Calculated properties

r2SCAN+rVV10 run on GeHfSe (P4/nmm), along: 0 0 1 finished: ideal strength in tension = 3.1 GPa, tensile strain at maximum stress = 4 %